Computed values

La3NbO7 (C2221) was studied in r²SCAN, where its refractive indices for light polarised (along a) equals 2.143, its refractive indices for light polarised (along b) equals 2.153 and its refractive indices for light polarised (along c) equals 2.134. Within r²SCAN, Zn₃InAlO₆ (#160) is found to have a refractive indices for light polarised (across c) of 1.972 and a refractive indices for light polarised (along c) of 1.950. Within r²SCAN, La₅InS₈ (#82) is found to have a refractive indices for light polarised (across c) of 2.885 and a refractive indices for light polarised (along c) of 2.843. Within r²SCAN, Mg₃InGaO₆ (#160) is found to have a refractive indices for light polarised (across c) of 1.842 and a refractive indices for light polarised (along c) of 1.789. Within r²SCAN, Sr₂ZnSbAs (#36) is found to have a refractive indices for light polarised (along a) of 3.197, a refractive indices for light polarised (along b) of 2.882 and a refractive indices for light polarised (along c) of 2.945. In3HfF7 (Cm) was studied in r²SCAN, where its refractive indices for light polarised (at θ = 57° from z and φ = 0° from x) equals 1.750, its refractive indices for light polarised (along b) equals 1.868 and its refractive indices for light polarised (at θ = 33° from z and φ = 180° from x) equals 1.930. Within r²SCAN, PrP₃O₉ (#20) is found to have a refractive indices for light polarised (along a) of 1.650, a refractive indices for light polarised (along b) of 1.635 and a refractive indices for light polarised (along c) of 1.596. Within r²SCAN and r²SCAN+rVV10, InGaP2S8 (P222) is found to have a refractive indices for light polarised (along a) of 2.066, a refractive indices for light polarised (along b) of 2.042 and a refractive indices for light polarised (along c) of 1.928. Within r²SCAN, MgSnP₂ (#122) is found to have a refractive indices for light polarised (across c) of 2.826 and a refractive indices for light polarised (along c) of 2.917. Within r²SCAN, BiScIn₂O₆ (#146) is found to have a refractive indices for light polarised (across c) of 2.273 and a refractive indices for light polarised (along c) of 2.206. Within r²SCAN, LaMoO₄Br (#7) is found to have a refractive indices for light polarised (along c) of 2.073, a refractive indices for light polarised (along a) of 2.098 and a refractive indices for light polarised (along b) of 2.109. Within r²SCAN, CaAu2SnSe4 (I222) is found to have a refractive indices for light polarised (along a) of 2.904, a refractive indices for light polarised (along b) of 2.466 and a refractive indices for light polarised (along c) of 2.669. Experiment gives CdTe (F-43m) a refractive index of 2.84 (at 1000 nm, wavelength approximate) and a refractive index of 2.75 (below the absorption edge). Within r²SCAN and r²SCAN+rVV10, hexagonal CdTe is found to have a refractive indices for light polarised (across c) of 2.689 and a refractive indices for light polarised (along c) of 2.711. In the lab, ZnSe (F-43m) shows a refractive index of 2.43 (IR window material) and a refractive index of 2.66 (at 588 nm). Within r²SCAN, ZnSe (#160) is found to have a refractive indices for light polarised (across c) of 2.508 and a refractive indices for light polarised (along c) of 2.525. Within r²SCAN, HfP₂S₆ (#146) is found to have a refractive indices for light polarised (across c) of 2.564 and a refractive indices for light polarised (along c) of 2.098. When AgGaSe2 (I-42d) is measured, the refractive index is 2.59 (single crystal, at 10600 nm, in the basal plane, 293 K) and the refractive index is 2.56 (single crystal, at 10600 nm, along c, 293 K). Within r²SCAN and r²SCAN+rVV10, chalcopyrite AgGaSe₂ (#122) is found to have a refractive indices for light polarised (across c) of 2.793 and a refractive indices for light polarised (along c) of 2.763. K₄SrSi₃O₉ (#40) was studied in r²SCAN, where its refractive indices for light polarised (along a) equals 1.592, its refractive indices for light polarised (along b) equals 1.589 and its refractive indices for light polarised (along c) equals 1.590. ScAlTe₃ (#40) was studied in r²SCAN and r²SCAN+rVV10, where its refractive indices for light polarised (along a) equals 2.963, its refractive indices for light polarised (along b) equals 2.380 and its refractive indices for light polarised (along c) equals 2.959. MoSeS (#187) was studied in r²SCAN, where its refractive indices for light polarised (across c) equals 3.940 and its refractive indices for light polarised (along c) equals 2.525. Experiment gives HIO3 (P212121) a refractive index of 1.95 (at 589 nm, biaxial crystal) and a refractive index of 1.96 (α, single crystal, at 633 nm, along c). HIO3 (P212121) was studied in r²SCAN, where its refractive indices for light polarised (along a) equals 1.924, its refractive indices for light polarised (along b) equals 2.096 and its refractive indices for light polarised (along c) equals 2.038. Within r²SCAN, BeCdGe2P4 (I-4) is found to have a refractive indices for light polarised (across c) of 3.203 and a refractive indices for light polarised (along c) of 3.263. Within r²SCAN, TiP₂Se₆ (#146) is found to have a refractive indices for light polarised (across c) of 3.218 and a refractive indices for light polarised (along c) of 2.488. Cu₂ZnSiSe₄ (#121) was studied in r²SCAN, where its refractive indices for light polarised (across c) equals 2.868 and its refractive indices for light polarised (along c) equals 2.963. La₂O₂(O₂) (#38) was studied in r²SCAN, where its refractive indices for light polarised (along a) equals 2.072, its refractive indices for light polarised (along b) equals 2.042 and its refractive indices for light polarised (along c) equals 1.950. Within r²SCAN, NaZnSiO₃(OH) (#19) is found to have a refractive indices for light polarised (along a) of 1.603, a refractive indices for light polarised (along b) of 1.631 and a refractive indices for light polarised (along c) of 1.612. SeS₂ (#5) was studied in r²SCAN, where its refractive indices for light polarised (at θ = 62° from z and φ = 0° from x) equals 2.002, its refractive indices for light polarised (along b) equals 2.110 and its refractive indices for light polarised (at θ = 28° from z and φ = 180° from x) equals 3.063. Within r²SCAN, SrTeSe₂ (#31) is found to have a refractive indices for light polarised (along a) of 3.672, a refractive indices for light polarised (along b) of 2.314 and a refractive indices for light polarised (along c) of 3.260. Within r²SCAN, AgPtPS2 (Cmc21) is found to have a refractive indices for light polarised (along a) of 3.863, a refractive indices for light polarised (along b) of 3.588 and a refractive indices for light polarised (along c) of 3.768. Within r²SCAN, Cu₄TiSe₄ (#121) is found to have a refractive indices for light polarised (across c) of 3.116 and a refractive indices for light polarised (along c) of 3.151. Within r²SCAN, Ca(SCN)2·4H2O (P3221) is found to have a refractive indices for light polarised (across c) of 1.638 and a refractive indices for light polarised (along c) of 1.633. Within r²SCAN, Sr₃SnS₄ (#25) is found to have a refractive indices for light polarised (along a) of 2.743, a refractive indices for light polarised (along b) of 2.353 and a refractive indices for light polarised (along c) of 2.634. CdBe4Te5 (I-4m2) was studied in r²SCAN and r²SCAN+rVV10, where its refractive indices for light polarised (across c) equals 2.651 and its refractive indices for light polarised (along c) equals 2.694.